Calculated properties

Hf4Fe3Ir [P4/mmm, No. 123] by HSE (remark: doubtful) → spin polarization near the Fermi level 1.31 %
MnRu5Si4 [P4/mmm, No. 123] by GGA-PBEsol (remark: not the ground state; doubtful) → spin polarization near the Fermi level 62.14 %
TiIrCoCu [F-43m, No. 216] by vdW-DF-cx (remark: doubtful) → spin polarization near the Fermi level -39.21 %
EuCa6 [R-3, No. 148] by HSE → spin polarization near the Fermi level 19.52 %, largest local spin magnetic moment μ_spin 7.339 μ_B